Simulation summary

When a surface Mo atom (bonded to 10 Mo, and to C of the adsorbate; 0.1 Å above the adsorbate-free surface's top heavy atom; one of 2 alike) beside intact adsorbed C2H4 on bare (110)-oriented molybdenum surface (adsorbate coverage of 0.89 per nm²) is calculated with r2SCAN+rVV10 (remark: at best metastable, as a reacted form is lower), the min. Mo-Mo bond distance is 2.65 angstrom, the longest Mo–Mo bond length is 3.18 angstrom and the Mo–C(ads) bond length is 2.47 angstrom.
We ran DFT-PBEsol on randomly placed C atoms on Si sites in nickel silicide (NiSi) (Pnma) (defect-to-lattice-site ratio 3.1:100, corresponding to 6% of the silicon positions) and found that its shortest C–C distance is 3.00 angstrom, its minimum interatomic distance r_min for C-Si pairs is 2.22 angstrom, its minimum interatomic distance r_min for C-Ni pairs is 1.89 angstrom, its shortest Si–Si distance is 2.56 angstrom, its minimum interatomic distance r_min for Si-Ni pairs is 2.20 angstrom and its shortest Ni–Ni distance is 2.41 angstrom.